{"compound": "amorphous Si3N4 with 4.3 NH2 and 4.3 NH per nm²", "system": "band of the bend of NH bonded to Hf and two Si (the higher in wavenumber of 2 such; one mode per cell) at the reacting site after the step N-H* + Hf(NMe2)4 → N-Hf(NMe2)3* + HNMe2, 1.2 nm² cell", "method": "rev-vdW-DF2", "remark": "not checked against measurements; one small patch, and a learned potential made the glass; the product may have lower forms", "infrared intensity (per cell, field normal to the surface) [km/mol]": 0.0}
{"compound": "OH-terminated amorphous SiO2 (4.1 OH nm⁻²)", "system": "band of the bend of OH bonded to Si (one mode per cell) at the reacting site after the step O-H* + O-SiMe2(NMe2)* → (O)2SiMe2* + HNMe2 (earlier: SiMe2(NMe2)2 binds at O-H and loses NMe2 as HNMe2), computational cell 1.5 nm² in area", "method": "r²SCAN+rVV10", "remark": "not checked against measurements; one small patch, and a learned potential made the glass; the product may have lower forms", "infrared intensity (per cell, field normal to the surface) [km/mol]": 48}
{"compound": "OH-terminated amorphous HfO2 (6.7 OH nm⁻²)", "system": "band of the bend of OH bonded to two Hf (the 4th highest in wavenumber of 6 such; 2 modes per cell), computational cell 1.2 nm² in area", "method": "rev-vdW-DF2", "remark": "not checked against measurements; one small patch, and a learned potential made the glass", "infrared intensity (per cell, field normal to the surface) [km/mol]": 26}
{"compound": "clean Si(001)-(2×1) surface", "system": "band of the rock of GeH3 bonded to Ge (2 modes per cell) at the reacting site after the step GeH4(g) → GeH3* + H* (at neighbouring atoms of two dimers in one row (bare Ge and bare Ge)), computational cell 2.4 nm² in area", "method": "r²SCAN+rVV10", "remark": "not checked against measurements; the product may have lower forms", "infrared intensity (per cell, field normal to the surface) [km/mol]": 0.6}
{"compound": "OH-terminated amorphous InGaZnO4 (6.9 OH nm⁻²)", "system": "band of the antisymmetric W-F stretch of F bonded to W (mixed with the Ga-O stretch of OH bonded to Ga and In; 2 modes per cell) at the reacting site after the step O-H* + O-WF5* → (O)2WF4* + HF (earlier: WF6 binds at O-H and loses F as HF), computational cell 1.2 nm² in area", "method": "rev-vdW-DF2", "remark": "not checked against measurements; one small patch, and a learned potential made the glass; the product may have lower forms", "infrared intensity (per cell, field normal to the surface) [km/mol]": 12}